Calculations on N1 O1 Ti3 in C2/m, #12 with DFT-r2SCAN yield a density of 5.16 g/cm³, an energy above competing phases of 58 meV/atom, a cohesive energy of 6.28 eV/atom and a states at Fermi level of 0.57 per eV per atom.
With DFT-r2SCAN, we obtain for H1 Pd10 Sr2 in Cmm2, #35 a density of 9.08 g/cm³, an energy above competing phases of 2 meV/atom, a cohesive energy of 3.98 eV/atom and a states at Fermi level of 0.89 per eV per atom.
Calculations on ZrAu2 in I4/mmm with r²SCAN+rVV10 yield a density of 14.50 g/cm³, an energy above competing phases of -36 meV/atom, a cohesive energy of 5.18 eV/atom and a states at Fermi level of 0.33 per eV per atom.
With r²SCAN+rVV10, we obtain for Ag1 B1 Hg2 Se4 in Pmn21, #31 a density of 7.35 g/cm³, an energy above competing phases of 31 meV/atom and a cohesive energy of 2.90 eV/atom.
With DFT-r2SCAN, we obtain for Bi1 Ga2 S4 in P4/nnc, #126 a density of 4.52 g/cm³, an energy above competing phases of -34 meV/atom and a cohesive energy of 3.52 eV/atom.
Calculations on Al1 Cd1 Cu1 Te3 in I-42d, #122 with r²SCAN+rVV10 yield a density of 5.52 g/cm³, an energy above competing phases of 13 meV/atom and a cohesive energy of 3.21 eV/atom.
Calculations on NaBa8Ag7Te8F8 in I-4m2 with r²SCAN+rVV10 yield a density of 6.38 g/cm³, an energy above competing phases of 4 meV/atom and a cohesive energy of 4.36 eV/atom.
Calculations on Ca7Sn16TaO32 in P1 with r²SCANh yield a density of 5.58 g/cm³ and an energy above competing phases of 180 meV/atom.